Computed values

## Hf1 Si6 V2 (space group C222)
vdW-DF results
formation energy: -0.23 eV atom⁻¹

## Hg3 S2 Se1 (space group Immm)
r²SCAN results
formation energy: -0.09 eV atom⁻¹